Relaxed structures from a DFT study of the Se vacancy at the Zn core of the 30° Shockley partial in ZnSe (F-43m)

They can include metastable forms and reference structures, such as a clean host or a free molecule. Learned potentials proposed many of the starting structures, and made any amorphous part.

The defect in the dipole's cell (Se287Zn288), relaxed in r2SCAN:
575
Lattice="21.4935 -19.6491 0.9503 20.2659 19.6491 -1.1305 0 0 16.0278" pbc="T T T"
Se 11.004 9.384 -0.541
Zn 27.243 10.249 -0.528
Se 13.345 12.676 -0.454
Se 27.242 12.677 -0.487
Se 15.69 6.113 -0.376
Zn 24.952 6.979 -0.396
Se 17.988 9.385 -0.375
Se 24.939 9.414 -0.421
Zn 13.325 10.195 -0.445
Zn 20.301 10.21 -0.369
Se 20.314 12.662 -0.354
Zn 15.679 13.468 -0.371
Zn 22.632 13.5 -0.384
Zn 22.732 3.688 -0.266
Se 22.666 6.132 -0.338
Zn 18.001 6.926 -0.339
Se 22.665 15.947 -0.32
Zn 18.064 16.762 -0.279
Se 20.448 2.854 -0.24
Se 25.281 -0.41 -0.073
Zn 20.621 0.405 -0.082
Zn 29.281 3.999 -0.072
Zn 13.696 0.388 -0.033
Se 16.169 -3.699 0.143
Zn 18.456 -2.869 0.082
Zn 25.445 -2.87 0.113
Se 30.206 -3.592 0.217
Se 13.921 -6.983 0.323
Zn 30.183 -6.104 0.313
Zn 11.549 -2.868 0.284
Zn 9.295 -6.153 0.537
Se 9.276 -3.738 0.61
Se 37.219 -3.714 0.641
Zn 32.555 -2.906 0.566
Zn 4.726 -2.855 0.746
Se 32.774 -0.417 0.837
Se 39.659 -0.423 0.791
Zn 37.376 0.413 0.826
Se 4.801 -0.405 0.852
Zn 2.535 0.426 0.946
Zn 9.393 0.277 1.047
Se 37.499 2.867 0.991
Zn 33.085 3.791 1.147
Zn 5.115 3.674 1.186
Zn 30.716 0.607 1.343
Se 33.059 6.2 1.267
Se 9.817 2.761 1.363
Zn 7.513 6.898 1.394
Se 30.764 2.989 1.485
Se 12.164 6.047 1.535
Zn 28.397 7.058 1.496
Se 28.409 9.465 1.479
Zn 26.09 13.505 1.533
Zn 12.174 3.535 1.59
Se 26.126 6.163 1.611
Zn 14.478 6.886 1.613
Se 14.488 9.367 1.567
Se 21.468 9.394 1.633
Zn 16.81 10.183 1.624
Zn 23.774 10.23 1.592
Se 16.834 12.65 1.632
Se 23.776 12.67 1.611
Se 16.961 2.849 1.729
Zn 26.106 3.731 1.729
Se 19.188 6.12 1.673
Zn 21.489 6.945 1.667
Zn 19.159 13.476 1.653
Se 19.205 15.934 1.715
Zn 21.535 16.776 1.696
Se 23.869 2.851 1.771
Zn 19.257 3.667 1.753
Se 21.802 -0.422 1.936
Se 28.686 -0.42 1.939
Zn 17.153 0.397 1.917
Zn 24.084 0.407 1.918
Se 14.885 -0.429 1.972
Se 24.241 -16.768 2.095
Zn 19.582 -15.953 2.1
Se 19.638 -3.685 2.095
Se 26.64 -3.678 2.145
Zn 14.978 -2.872 2.135
Zn 21.937 -2.874 2.082
Se 19.678 -13.502 2.191
Se 26.653 -13.504 2.217
Zn 22.009 -12.68 2.178
Se 22.033 -10.221 2.203
Zn 17.413 -9.393 2.241
Zn 24.357 -9.413 2.222
Se 17.387 -6.952 2.223
Se 24.353 -6.948 2.188
Zn 26.673 -6.152 2.235
Zn 19.693 -6.134 2.175
Zn 28.964 -2.904 2.19
Zn 15.117 -12.646 2.284
Se 29.013 -10.258 2.311
Se 15.101 -10.217 2.32
Se 31.347 -6.945 2.337
Zn 12.755 -6.141 2.328
Se 12.709 -3.722 2.281
Zn 31.332 -9.439 2.396
Zn 10.47 -9.396 2.473
Se 10.452 -6.975 2.522
Zn 33.685 -6.182 2.505
Se 33.733 -3.702 2.567
Zn 8.136 -2.829 2.625
Se 5.831 -3.716 2.732
Zn 36.085 -2.908 2.656
Se 36.228 -0.44 2.832
Zn 40.842 0.416 2.802
Se 1.365 -0.413 2.938
Zn 6.014 0.364 2.863
Zn 33.985 0.453 2.856
Se 8.225 -0.469 2.974
Zn 36.462 3.709 3.046
Se 34.132 2.884 3.14
Se 6.257 2.839 3.19
Zn 31.909 7.023 3.293
Zn 8.659 3.502 3.379
Se 8.666 6.033 3.402
Zn 29.553 3.811 3.531
Se 29.591 6.22 3.461
Zn 10.983 6.875 3.515
Se 10.997 9.369 3.463
Zn 27.24 10.263 3.505
Se 27.242 12.686 3.527
Se 13.438 2.8 3.635
Se 15.688 6.107 3.629
Zn 24.954 6.98 3.626
Se 17.987 9.382 3.632
Se 24.94 9.415 3.591
Zn 13.322 10.173 3.564
Zn 20.302 10.207 3.64
Se 13.35 12.651 3.563
Zn 15.681 13.456 3.638
Zn 22.632 13.497 3.626
Se 27.33 2.886 3.701
Zn 15.733 3.639 3.709
Se 22.666 6.131 3.676
Zn 18 6.921 3.67
Se 20.313 12.661 3.653
Se 22.664 15.945 3.689
Zn 18.072 16.755 3.729
Se 20.436 2.85 3.779
Zn 22.714 3.686 3.776
Se 11.447 -0.512 3.859
Se 18.334 -0.419 3.939
Se 25.249 -0.429 3.947
Zn 20.616 0.401 3.926
Zn 27.491 0.457 3.929
Zn 13.657 0.324 3.981
Se 20.735 -16.777 4.093
Zn 23.082 -15.954 4.095
Se 16.16 -3.688 4.148
Se 23.122 -3.686 4.102
Zn 18.45 -2.867 4.088
Zn 25.431 -2.891 4.129
Se 23.158 -13.494 4.178
Zn 18.559 -12.668 4.209
Zn 25.496 -12.69 4.214
Se 18.564 -10.221 4.239
Se 25.522 -10.22 4.231
Zn 20.881 -9.404 4.209
Se 20.862 -6.95 4.183
Zn 16.216 -6.127 4.228
Zn 23.174 -6.145 4.185
Se 30.203 -3.631 4.236
Se 16.24 -13.498 4.271
Zn 13.946 -9.392 4.334
Zn 27.853 -9.428 4.299
Se 13.918 -6.965 4.328
Se 27.861 -6.946 4.252
Zn 30.185 -6.135 4.329
Zn 11.568 -2.846 4.324
Se 11.629 -10.207 4.463
Zn 9.294 -6.137 4.549
Se 9.277 -3.728 4.608
Zn 32.555 -2.923 4.569
Se 37.229 -3.727 4.656
Zn 4.726 -2.86 4.759
Se 32.77 -0.426 4.841
Se 39.687 -0.432 4.8
Zn 37.412 0.408 4.846
Se 4.8 -0.409 4.875
Zn 2.534 0.423 4.956
Se 37.574 2.859 5.034
Zn 5.099 3.676 5.177
Zn 33.085 3.791 5.179
Se 33.067 6.204 5.27
Zn 30.748 0.653 5.414
Se 9.896 2.767 5.436
Zn 7.505 6.906 5.372
Se 30.764 3.02 5.493
Se 12.18 6.09 5.542
Zn 28.418 7.021 5.493
Se 28.416 9.441 5.488
Zn 12.204 3.606 5.588
Se 26.139 6.153 5.619
Zn 14.496 6.903 5.62
Se 14.493 9.377 5.581
Se 21.472 9.395 5.644
Zn 16.814 10.187 5.631
Zn 23.78 10.231 5.606
Se 16.836 12.651 5.644
Se 23.782 12.673 5.621
Zn 26.1 13.506 5.551
Se 16.961 2.852 5.739
Zn 26.167 3.72 5.715
Se 19.191 6.121 5.684
Zn 21.495 6.945 5.683
Zn 19.16 13.476 5.661
Se 19.206 15.932 5.727
Zn 21.534 16.776 5.705
Zn 10.273 0.277 5.765
Se 23.908 2.853 5.778
Zn 19.26 3.667 5.777
Se 21.794 -0.422 5.948
Zn 17.159 0.401 5.934
Zn 24.071 0.408 5.938
Se 14.892 -0.429 5.992
Se 28.711 -0.412 5.952
Se 24.228 -16.768 6.098
Zn 19.634 -15.949 6.121
Se 19.632 -3.684 6.101
Zn 21.931 -2.874 6.092
Se 19.696 -13.497 6.204
Se 26.647 -13.504 6.219
Zn 22.022 -12.676 6.189
Se 22.039 -10.218 6.213
Zn 17.415 -9.39 6.248
Zn 24.362 -9.413 6.232
Se 17.386 -6.949 6.229
Se 24.354 -6.948 6.198
Zn 26.675 -6.156 6.245
Zn 19.691 -6.133 6.183
Se 26.64 -3.68 6.155
Zn 14.99 -2.869 6.156
Zn 28.962 -2.902 6.198
Zn 15.123 -12.644 6.287
Se 29.011 -10.257 6.312
Se 15.104 -10.214 6.326
Zn 12.758 -6.151 6.346
Se 12.722 -3.733 6.301
Zn 31.335 -9.451 6.405
Se 31.349 -6.959 6.353
Zn 10.465 -9.395 6.487
Se 10.452 -6.975 6.53
Zn 33.686 -6.19 6.514
Se 33.734 -3.709 6.573
Zn 8.167 -2.862 6.645
Se 5.846 -3.708 6.744
Zn 36.087 -2.912 6.664
Se 36.24 -0.445 6.835
Zn 40.849 0.416 6.817
Se 1.367 -0.415 6.949
Se 8.213 -0.442 6.903
Zn 5.98 0.439 6.871
Zn 33.997 0.45 6.864
Se 34.162 2.877 7.148
Zn 36.482 3.712 7.057
Se 6.267 2.883 7.187
Zn 31.923 7.017 7.303
Zn 8.667 3.621 7.366
Se 8.659 6.104 7.399
Zn 29.566 3.813 7.527
Se 29.606 6.217 7.477
Zn 10.995 6.888 7.531
Se 11.001 9.381 7.479
Zn 27.259 10.229 7.524
Se 27.247 12.662 7.54
Se 13.446 2.829 7.64
Se 15.689 6.113 7.639
Zn 24.976 6.967 7.636
Se 17.986 9.385 7.64
Se 24.949 9.404 7.602
Zn 13.324 10.186 7.578
Zn 20.3 10.21 7.645
Se 13.346 12.665 7.583
Zn 15.681 13.459 7.649
Zn 22.63 13.5 7.631
Se 27.35 2.88 7.716
Zn 15.748 3.649 7.722
Se 22.682 6.128 7.687
Zn 18 6.926 7.677
Se 20.313 12.663 7.661
Se 22.665 15.947 7.695
Zn 18.07 16.757 7.739
Se 20.474 2.858 7.792
Zn 22.769 3.682 7.797
Se 11.453 -0.468 7.937
Zn 20.632 0.409 7.947
Zn 27.507 0.453 7.949
Se 18.35 -0.415 7.952
Se 25.259 -0.426 7.955
Zn 13.696 0.388 7.982
Se 20.755 -16.777 8.122
Zn 23.096 -15.952 8.113
Se 23.122 -3.683 8.108
Zn 18.46 -2.863 8.101
Zn 25.43 -2.884 8.138
Se 23.166 -13.492 8.191
Zn 18.563 -12.666 8.217
Zn 25.505 -12.691 8.227
Se 18.567 -10.218 8.246
Se 25.525 -10.221 8.241
Zn 20.882 -9.4 8.217
Se 20.863 -6.947 8.19
Zn 16.221 -6.13 8.238
Zn 23.175 -6.141 8.193
Se 16.173 -3.691 8.161
Se 30.203 -3.628 8.242
Se 16.244 -13.496 8.277
Zn 13.947 -9.397 8.343
Zn 27.859 -9.435 8.311
Se 13.925 -6.97 8.34
Se 27.863 -6.949 8.262
Zn 30.183 -6.129 8.337
Zn 11.549 -2.868 8.301
Se 11.632 -10.21 8.472
Zn 9.295 -6.155 8.556
Se 9.276 -3.74 8.626
Zn 32.559 -2.919 8.573
Se 37.226 -3.725 8.668
Zn 4.726 -2.855 8.762
Se 32.787 -0.436 8.838
Se 39.684 -0.43 8.811
Se 4.802 -0.405 8.867
Zn 37.407 0.41 8.856
Zn 2.537 0.427 8.963
Zn 9.392 0.276 9.062
Se 37.563 2.86 9.06
Zn 5.116 3.675 9.202
Zn 33.087 3.763 9.169
Se 33.065 6.188 9.282
Zn 30.767 0.64 9.411
Se 9.814 2.761 9.377
Zn 7.514 6.901 9.411
Se 30.778 3.005 9.495
Zn 28.462 6.947 9.539
Se 28.431 9.387 9.513
Zn 26.091 13.503 9.549
Zn 12.171 3.536 9.604
Se 12.162 6.047 9.55
Se 26.159 6.146 9.638
Zn 14.476 6.886 9.629
Se 14.489 9.365 9.588
Se 21.467 9.395 9.646
Zn 16.809 10.183 9.64
Zn 23.774 10.23 9.603
Se 23.775 12.67 9.624
Se 16.964 2.85 9.744
Se 19.189 6.122 9.686
Zn 21.491 6.947 9.678
Se 16.836 12.648 9.653
Zn 19.159 13.476 9.669
Se 19.206 15.933 9.735
Zn 21.536 16.777 9.712
Se 23.986 2.867 9.807
Zn 19.26 3.668 9.77
Zn 26.279 3.715 9.774
Zn 17.154 0.399 9.934
Se 14.887 -0.428 9.987
Se 21.826 -0.409 9.963
Se 28.718 -0.396 9.97
Zn 24.113 0.42 9.961
Se 24.242 -16.766 10.113
Zn 19.626 -15.949 10.137
Se 19.646 -3.677 10.113
Zn 21.947 -2.863 10.105
Se 19.693 -13.497 10.215
Se 26.654 -13.502 10.235
Zn 22.02 -12.674 10.197
Se 22.039 -10.215 10.221
Zn 24.362 -9.406 10.238
Se 17.391 -6.948 10.24
Se 24.356 -6.941 10.204
Zn 19.697 -6.127 10.193
Zn 26.675 -6.143 10.247
Se 26.641 -3.67 10.159
Zn 14.978 -2.872 10.152
Zn 28.959 -2.873 10.195
Zn 15.112 -12.65 10.29
Se 29.015 -10.254 10.332
Se 15.106 -10.219 10.333
Zn 17.416 -9.39 10.255
Zn 12.753 -6.144 10.346
Se 12.709 -3.724 10.298
Zn 31.333 -9.432 10.417
Se 31.346 -6.937 10.368
Zn 10.462 -9.402 10.493
Se 10.45 -6.981 10.541
Zn 33.679 -6.158 10.532
Se 33.717 -3.672 10.602
Zn 8.136 -2.829 10.639
Se 5.831 -3.717 10.747
Zn 36.079 -2.906 10.673
Se 36.231 -0.442 10.842
Zn 40.848 0.417 10.827
Zn 6.014 0.366 10.877
Zn 33.984 0.438 10.903
Se 8.224 -0.469 10.989
Se 1.37 -0.413 10.957
Zn 36.447 3.713 11.077
Se 6.258 2.841 11.206
Se 34.123 2.871 11.168
Zn 31.897 7.011 11.309
Zn 8.66 3.505 11.394
Se 8.668 6.037 11.418
Se 29.648 6.06 11.527
Zn 10.984 6.879 11.53
Se 11 9.375 11.48
Zn 27.249 10.247 11.501
Se 27.243 12.673 11.537
Se 13.435 2.799 11.648
Se 15.687 6.106 11.642
Zn 24.956 6.98 11.62
Se 17.986 9.383 11.646
Se 24.942 9.415 11.6
Zn 13.322 10.185 11.581
Se 13.349 12.665 11.581
Zn 22.631 13.499 11.637
Zn 15.729 3.639 11.719
Se 22.668 6.132 11.683
Zn 17.997 6.923 11.68
Zn 20.299 10.21 11.65
Se 20.313 12.663 11.668
Zn 15.682 13.464 11.655
Se 22.665 15.946 11.704
Zn 18.067 16.759 11.745
Se 20.456 2.855 11.785
Se 27.544 2.923 11.777
Zn 29.96 3.608 11.824
Zn 22.742 3.685 11.765
Se 11.446 -0.515 11.872
Zn 20.621 0.406 11.942
Se 18.339 -0.417 11.954
Se 25.329 -0.393 11.977
Zn 13.654 0.323 11.993
Zn 27.59 0.493 12.025
Se 20.753 -16.777 12.135
Zn 23.095 -15.949 12.12
Se 23.15 -3.665 12.12
Zn 18.452 -2.866 12.105
Se 23.165 -13.488 12.198
Zn 18.554 -12.667 12.225
Zn 25.501 -12.679 12.232
Se 25.528 -10.207 12.248
Zn 20.882 -9.396 12.226
Se 20.873 -6.941 12.199
Zn 16.214 -6.132 12.244
Zn 23.186 -6.126 12.203
Se 16.162 -3.691 12.164
Se 30.189 -3.581 12.249
Zn 25.461 -2.853 12.154
Se 16.231 -13.5 12.284
Se 18.564 -10.22 12.255
Zn 13.943 -9.405 12.347
Zn 27.857 -9.408 12.316
Se 13.918 -6.976 12.343
Se 27.866 -6.921 12.268
Zn 30.182 -6.091 12.349
Zn 11.566 -2.849 12.339
Se 11.629 -10.224 12.477
Zn 9.291 -6.14 12.563
Se 9.275 -3.731 12.623
Zn 32.511 -2.798 12.571
Se 37.224 -3.719 12.675
Zn 4.725 -2.856 12.77
Se 39.673 -0.428 12.818
Se 32.609 -0.264 12.821
Se 4.801 -0.406 12.889
Zn 37.393 0.408 12.861
Zn 2.536 0.425 12.974
Zn 30.872 1.537 13.125
Se 37.549 2.858 13.064
Zn 32.674 3.616 13.055
Zn 5.105 3.68 13.194
Se 32.989 6.063 13.269
Se 9.897 2.768 13.45
Zn 7.509 6.916 13.386
Zn 28.413 6.998 13.436
Se 28.417 9.421 13.488
Zn 12.205 3.606 13.601
Se 12.182 6.091 13.555
Se 26.13 6.165 13.622
Zn 14.498 6.905 13.633
Se 14.497 9.379 13.592
Zn 16.817 10.19 13.645
Zn 23.774 10.234 13.608
Se 23.78 12.675 13.631
Zn 26.096 13.511 13.551
Se 16.956 2.85 13.745
Zn 26.187 3.738 13.655
Se 19.186 6.122 13.692
Zn 21.488 6.949 13.682
Se 21.468 9.397 13.653
Se 16.839 12.654 13.658
Zn 19.161 13.479 13.676
Se 19.205 15.935 13.74
Zn 21.533 16.778 13.718
Zn 10.272 0.278 13.778
Se 23.927 2.86 13.772
Zn 19.253 3.668 13.77
Zn 17.154 0.4 13.944
Zn 24.087 0.412 13.936
Se 14.888 -0.432 14.003
Se 21.807 -0.417 13.958
Se 29.011 -0.13 13.978
Se 24.236 -16.767 14.12
Zn 19.616 -15.947 14.145
Se 19.638 -3.688 14.115
Zn 21.938 -2.871 14.104
Se 19.691 -13.495 14.22
Se 26.652 -13.497 14.235
Zn 22.021 -12.667 14.204
Se 22.048 -10.206 14.227
Zn 24.373 -9.384 14.246
Se 17.379 -6.97 14.242
Se 24.386 -6.912 14.211
Zn 19.685 -6.14 14.196
Se 26.72 -3.585 14.17
Zn 14.987 -2.873 14.169
Zn 29.036 -2.687 14.201
Zn 15.056 -12.716 14.292
Se 15.074 -10.268 14.338
Se 29.016 -10.244 14.326
Zn 17.388 -9.418 14.261
Zn 26.708 -6.083 14.258
Se 12.72 -3.739 14.314
Zn 31.338 -9.432 14.417
Se 31.351 -6.935 14.362
Zn 12.756 -6.158 14.358
Zn 10.463 -9.404 14.492
Se 10.45 -6.984 14.542
Zn 33.679 -6.139 14.514
Se 33.708 -3.646 14.559
Zn 8.167 -2.861 14.657
Zn 36.069 -2.886 14.671
Se 5.846 -3.705 14.754
Se 36.178 -0.417 14.839
Zn 40.84 0.417 14.83
Zn 33.913 0.454 14.823
Se 8.214 -0.441 14.917
Zn 5.981 0.441 14.885
Se 1.36 -0.413 14.963
Zn 36.344 3.701 15.026
Se 33.958 2.897 15.065
Se 6.271 2.884 15.202
Zn 31.946 6.997 15.288
Zn 8.671 3.622 15.38
Se 8.663 6.106 15.411
Se 29.588 6.265 15.476
Zn 10.998 6.89 15.543
Se 13.447 2.829 15.653
Se 27.242 2.874 15.733
Zn 15.749 3.649 15.732
Se 11.454 -0.468 15.949
Zn 27.549 0.431 15.874
Se 18.342 -0.42 15.96
Se 20.749 -16.778 16.136
Zn 23.092 -15.949 16.127
Se 23.137 -3.677 16.119
Se 23.165 -13.489 16.203
Zn 18.536 -12.678 16.224
Zn 25.504 -12.685 16.238
Zn 20.873 -9.404 16.227
Se 20.865 -6.949 16.202
Zn 16.217 -6.138 16.247
Zn 23.179 -6.137 16.202
Se 16.206 -13.51 16.286
Se 18.554 -10.228 16.258
Se 25.528 -10.213 16.253
Zn 13.941 -9.41 16.349
Zn 27.86 -9.422 16.321
Se 27.867 -6.931 16.272
Se 11.626 -10.23 16.478
